Simulation summary

formula; system; method; remark; Voronoi atomic spin population ρ [electrons]
beta-carborundum; carbon self-interstitial, 3C polytype, charge +1, spin 1/2, about D2 symmetry, nucleus: Si with 4 C at 1.86 to 1.89 Å, 4.4 Å from the atom with the most spin, mean of 4 alike; PBEsol on HSE06 geometries; -; 0.012
elemental silicon; fluorine–oxygen complex (F_i–O_i), charge 0, spin 1/2, about Cs symmetry, nucleus: Si with 3 Si at 2.31 to 2.33 Å and 1 F at 2.40 Å, with the most spin; DD-PBE0 on HSE06 geometries; this charge is never the stable one; 0.334
monoclinic hafnium dioxide; copper on the hafnium site, charge -2, spin 1/2, about C1 symmetry, nucleus: Cu with 4 O at 1.91 to 2.11 Å, part of the defect and with the most spin; PBEsol on HSE06 geometries; -; 0.598